r2SCAN run on GaAl4P5 (Imm2) finished: fixed-lattice el-ph contribution to dE_g/dT at room temperature = -0.35 meV/K, band gap ZPR at fixed lattice parameters = -95 meV, electron-phonon renormalization of the band gap at room temperature (fixed lattice) = -162 meV
r2SCAN run on BaCaSi (Pnma), at 600 K finished: median free path of the heat carriers = 20 nm, median velocity of the phonons responsible for heat conduction = 1.9 km/s, thermal-conductivity-weighted median phonon lifetime = 9.3 ps
r2SCAN+U run on InCr2VO6 (R3) finished: rms atomic displacement of indium per Cartesian direction at 298 K = 0.062 angstrom, rms atomic displacement of chromium per Cartesian direction at 298 K = 0.055 angstrom, rms atomic displacement of vanadium per Cartesian direction at 298 K = 0.058 angstrom, rms atomic displacement of oxygen per Cartesian direction at 298 K = 0.068 angstrom
r2SCAN run on CuGaSeS (Cc) finished: rms atomic displacement of copper per Cartesian direction at 298 K = 0.121 angstrom, rms atomic displacement of gallium per Cartesian direction at 298 K = 0.093 angstrom, rms atomic displacement of selenium per Cartesian direction at 298 K = 0.090 angstrom, rms atomic displacement of sulfur per Cartesian direction at 298 K = 0.091 angstrom
r2SCAN+rVV10 run on InSbTe3 (P21/m), at 300 K finished: lattice thermal conductivity along the a axis = 1.4 W/(m K), lattice thermal conductivity along the b axis = 1.6 W/(m K), κL,c = 0.46 W/(m K)
r2SCAN run on defect chalcopyrite HgAl2Se4 (I-4), at 300 K finished: κL = 2.1 W/(m K), lattice thermal conductivity without isotope scattering = 2.1 W/(m K), polycrystalline lattice thermal conductivity (100 nm grain size) = 1.1 W/(m K), thermal diffusivity α (lattice only) = 1.4 mm²/s, volumetric heat capacity at constant volume = 1.46 MJ/(m³ K), heat-capacity-weighted mean anharmonic linewidth relative to frequency (%) = 2.1
r2SCAN run on Sr2HoSbO6 (P21/c), at 600 K finished: lattice thermal conductivity along the a axis = 1.9 W/(m K), lattice thermal conductivity along the b axis = 1.9 W/(m K), κL,c = 1.9 W/(m K)
r2SCAN+SOC run on C16H12Ag2N8 (P-1), electron transport (remark: The electrons are so heavy that they may hop rather than move in bands, which the calculation assumes) finished: max. power factor/τ (T = 300 K) = 2.6 ×10¹⁰ W/(m K² s), max. power factor/τ (T = 600 K) = 1.8 ×10¹⁰ W/(m K² s), max. power factor/τ (T = 900 K) = 1.2 ×10¹⁰ W/(m K² s)
r2SCAN run on Co3GaAl3 (R-3m) finished: minimum cobalt–aluminum bond distance d_min = 2.44 angstrom, minimum cobalt–gallium bond distance d_min = 2.44 angstrom
r2SCAN and HSE06 run on AlRuF6 (R-3) finished: wavenumber of the highest-lying longitudinal polar phonon = 745 1/cm
HSE06+SOC run on Sn(SCN)F (Pnma), electron transport finished: absolute Seebeck coefficient S(T = 600 K) at doping level N = 1e+18 cm⁻³ = -692 uV/K, absolute Seebeck coefficient S(T = 600 K) at doping level N = 1e+19 cm⁻³ = -494 uV/K, absolute Seebeck coefficient S(T = 600 K) at doping level N = 1e+20 cm⁻³ = -295 uV/K, absolute Seebeck coefficient S(T = 600 K) at doping level N = 1e+21 cm⁻³ = -102 uV/K
r2SCAN run on β-Cu2V2O7 finished: high-frequency edge of the phonon DOS = 1006 1/cm, ωLO,max at Γ = 1006 1/cm, centroid of the phonon DOS = 386 1/cm, TD derived from the average phonon frequency = 740 K, width of the widest forbidden frequency range between phonon bands = 81 1/cm, ZPE = 71.7 meV/atom
HSE06+SOC run on stannite Cu2HgGeS4 (I-42m), electron transport finished: absolute Seebeck coefficient S(T = 900 K) at doping level N = 1e+18 cm⁻³ = -408 uV/K, absolute Seebeck coefficient S(T = 900 K) at doping level N = 1e+19 cm⁻³ = -222 uV/K, absolute Seebeck coefficient S(T = 900 K) at doping level N = 1e+20 cm⁻³ = -98 uV/K
HSE06+SOC run on Ba2Zn3As2O2 (I4/mmm) finished: thermoelectric power of the undoped crystal at 600 K with density-of-states scattering = -639 uV/K, thermoelectric power of the undoped crystal at 900 K with density-of-states scattering = -479 uV/K
r2SCAN+rVV10 run on TlV3O6(SeO3)2 (P63) finished: high-frequency edge of the phonon DOS = 976 1/cm, ωLO,max at Γ = 973 1/cm, centroid of the phonon DOS = 392 1/cm, TD derived from the average phonon frequency = 751 K, width of the widest forbidden frequency range between phonon bands = 117 1/cm, ZPE = 72.8 meV/atom
r2SCAN run on Zr3O3N2 (Cmcm), at 300 K finished: κL ∥ a (within one 100 nm grain) = 8.6 W/(m K), b-axis lattice thermal conductivity of a single 100 nm grain = 6.1 W/(m K), phonon thermal conductivity in the c direction inside one 100 nm grain = 9.1 W/(m K)
HSE06+SOC run on Cu2HgSiTe3Se (Cm) finished: number density of carriers of each sign without doping at room temperature = 3.8e+13 cm^-3, number density of carriers of each sign without doping at 600 K = 4e+16 cm^-3, number density of carriers of each sign without doping at 900 K = 6e+17 cm^-3
r2SCAN+rVV10 run on CuPt2F12 (P-1) finished: ΔEf = -1.49 eV atom⁻¹
r2SCAN run on Pt7Cu (Fm-3m) finished: superconducting gap parameter Δ = 0.084 meV, London length λL = 32 nm, ξ = 850 nm, electronic heat capacity coefficient renormalised by electron-phonon coupling = 34 mJ/(K² mol of formula units), spin-summed density of states at the Fermi energy = 1.24 per eV per atom, Drude plasma energy = 7.3 eV
r2SCAN+SOC run on SiAsSe (Pnna), electrons finished: absolute Seebeck coefficient S(T = 900 K) at doping level N = 1e+18 cm⁻³ = -764 uV/K, absolute Seebeck coefficient S(T = 900 K) at doping level N = 1e+19 cm⁻³ = -565 uV/K, absolute Seebeck coefficient S(T = 900 K) at doping level N = 1e+20 cm⁻³ = -368 uV/K, absolute Seebeck coefficient S(T = 900 K) at doping level N = 1e+21 cm⁻³ = -175 uV/K
r2SCAN run on Er3Cu3Sb4 (I-43d), at 300 K finished: cubic force at classical thermal amplitudes (% of harmonic) = 18, percent 4-phonon contribution to τ⁻¹ of heat-carrying phonons = 5, tunnelling contribution as a percentage of thermal conductivity = 10
r2SCAN run on CrO(SeO4) (P-1), at 300 K finished: κL ∥ a (within one 100 nm grain) = 3.4 W/(m K), b-axis lattice thermal conductivity of a single 100 nm grain = 3.3 W/(m K), phonon thermal conductivity in the c direction inside one 100 nm grain = 4.8 W/(m K)
r2SCAN run on NaTbGeO4 (Pnma) (remark: without LO-TO splitting) finished: maximum zone-center phonon frequency (no LO-TO splitting) = 840 1/cm
HSE06 run on Rb2Li2GeO4 (P-1) finished: high-frequency dielectric constant = 2.66, refractive index = 1.63, birefringence = 0.024, reflectance R (hν < Eg) = 0.058, αe = 11.5 Å³ per formula unit